First-principles data

| compound | case | method | remark | energy (enthalpy) difference with respect to the AbA BcB configuration [meV per unit cell] |
|---|---|---|---|---|
| parallel bilayer of H-MoTe2 in AbA AbA stacking | out-of-plane pressure of 4 GPa, stacking labeled bottom to top, anions in uppercase | HSE06-D3(BJ) on r²SCAN+rVV10 geometries | not checked against measurements; sensitive to the layer spacing, which this method didn't relax | 395.40 |
| parallel-stacked bilayer MoSe2 at the midpoint of the sliding path from AbA BcB to AbA CaC | out-of-plane pressure of 8 GPa, stacking labeled bottom to top, anions in uppercase | HSE06-D3(BJ) on r²SCAN+rVV10 geometries | not checked against measurements; sensitive to the layer spacing, which this method didn't relax | 83.27 |